HSE06 with spin-orbit coupling gives kesterite SnZnNa2S4 a difference between the direct and fundamental band gaps (HSE06+SOC) of 0.00 eV and a decrease in the HSE06 bandgap on including SOC of 0.00 eV.

r2SCAN+U predicts that NiO (nickel oxide) [Fm-3m] has a frozen-geometry energy gain of ferromagnetic over antiparallel order of -111.9 meV per magnetic atom, a Δ(E_AFM − E_FM) per +1% volumetric strain of 3.35 meV per magnetic atom, a relative volume excess of the ferromagnetic state over the antiparallel spin state of 1.32 % and a FM/AFM ratio of local magnetic moment magnitudes of 1.03.